Q: What does transition-state theory on rev-vdW-DF2//r²SCAN+rVV10 give for the reaction Si-H* + MoOCl4 → Si-Cl* + MoHOCl3 on α-cristobalite SiO2(101) slab with 4.9 Si-H terminations per nm² of surface (1.63 nm² surface unit cell, gas-phase pressure of 10 Pa) (remark: this method missed its lab check on sticking probabilities)?
A: The log10 of the site-normalized net reaction rate in s⁻¹ at 150 °C, with competing channels neglected is -9.6, the log10 of the site-normalized net reaction rate in s⁻¹ at 250 °C, with competing channels neglected is -7.9, the log10 of the site-normalized net reaction rate in s⁻¹ at 350 °C, with competing channels neglected is -6.7 and the log10 of the site-normalized net reaction rate in s⁻¹ at 450 °C, with competing channels neglected is -5.8.